Calculated properties

According to r2SCAN+U, orthorhombic AgCuVO$_4$ (space group Pnma) has a heat of formation of -1.47 eV atom⁻¹.